{"formula": "a single Co adatom on Co(0001) under 1.5% of biaxial compression", "xc": "RPBE", "distance to the nearest Co atom (at the easiest hop's saddle) [Å]": 2.23, "height above the clean surface's outermost atom (at the easiest hop's saddle) [Å]": 1.77, "Bader charge (at the easiest hop's saddle) [e]": 0.08, "magnitude of its Hirshfeld spin moment (at the easiest hop's saddle) [μB]": 2.18}